According to PBEsol on HSE06 geometries, Al on Si's site next to interstitial C in 4H-SiC (space group P63mc) (4H polytype, charge 0, spin 1/2, on the quasi-cubic site of Si, about Cs symmetry) has a total aluminum spin population of 0.00 electrons, a total carbon spin population of 0.74 electrons and a total silicon spin population of 0.26 electrons. At the r²SCAN on HSE06 geometries level, a complex of an aluminum substitutional and oxygen in an interstitial position in diamond cubic silicon (space group Fd-3m) (0 charge state, S = 1/2, symmetry close to Cs) (remark: this charge is never the stable one; probably depends on the cell's size; sensitive to the k-mesh) shows a total aluminum spin population of 0.09 electrons, a total oxygen spin population of 0.02 electrons and a total silicon spin population of 0.89 electrons. According to r²SCAN on HSE06 geometries, a vacancy on the aluminum sublattice in α-alumina (space group R-3c) (charge state 0, total spin 3/2, approximate point group C3) (remark: the ground state is unsure) has a total aluminum spin population of -0.04 electrons and a total oxygen spin population of 3.04 electrons. According to r²SCAN on HSE06 geometries, Al on Si's site in Si2N2O (space group Cmc21) (charge 0, spin 1/2, about C1 symmetry) has a total aluminum spin population of -0.01 electrons, a total nitrogen spin population of 0.92 electrons, a total oxygen spin population of 0.10 electrons and a total silicon spin population of -0.01 electrons.